According to r²SCAN+rVV10, Te-I (uniaxial ε_[0001] = +3.6%, ε_⊥ = 0) has a softest optical mode frequency at q = 0 (negative if unstable) of 80.23 cm-1.